Computed values

crystal  space group  method  electronic DOS in a window of about ±0.2 eV centered on the Fermi energy [states/eV per atom]  mean magnitude of the group velocity on the Fermi surface [10⁵ m/s]
LaTiAs2  R-3m  HSE  0.479  4.938